Computed values

HSE06-D3(BJ)//r2SCAN+rVV10 run on Si(100)-(2×1), with one Cl on each dimer atom, reaction BuSH → SBu* + H* (by S-H scission, opening one of the surface's Si-Si bonds; BuSH = butanethiol), 1.18 nm² cell (remark: r2SCAN+rVV10 missed its lab check on barriers) finished: transition-state energy relative to the adsorbed state = 1.49 eV, E_TS relative to the separated reactants = 1.10 eV
rev-vdW-DF2//r2SCAN+rVV10 run on (101) surface of α-cristobalite SiO₂ with 4.9 F/nm², ligand transfer F* + BBr3 → Br* + BFBr2, which hands Br to a top Si atom (originally bonded to 3 O and 1 F), cell area 1.63 nm² (remark: r2SCAN+rVV10 missed its lab check on barriers) finished: intrinsic barrier from the adsorbed state = 1.36 eV, transition state energy with respect to the separated reactants = 1.07 eV, backward barrier from the adsorbed product state = 1.44 eV, effective barrier including desorption, defined as the largest rise from any state to a later state = 1.36 eV